We ran PBEsol on HSE06 geometries on In on Ga's site next to Mn on Ga's site in wurtzite GaN [P63mc] (charge 0, spin 2, about Cs symmetry, nucleus: Ga with 4 N at 1.94 to 1.96 Å, 3.13 Å from the atom with the most spin, mean of 2 alike) (remark: the isotropic part lacks core polarization) and found that its Fermi contact term for ⁶⁹Ga is 13.2 MHz and its axial hyperfine coupling constant b of ⁶⁹Ga (with A∥ = a + 2b) is 0.82 MHz.
We ran DD-PBE0 on HSE06 geometries on a defect pair of a Ga-site vacancy and Hf replacing Ga in monoclinic Ga2O3 (charge 0, spin 1, on the Ga site with 4 O at a mean 1.84 Å and the Ga site with 4 O at a mean 1.84 Å, about C2h symmetry, nucleus: Ga with 4 O at 1.83 to 1.88 Å, 3.28 Å from the atom with the most spin, mean of 4 alike) (remark: the isotropic part lacks core polarization) and found that its Fermi contact term for ⁶⁹Ga is -1.40 MHz and its axial hyperfine coupling constant b of ⁶⁹Ga (with A∥ = a + 2b) is 0.20 MHz.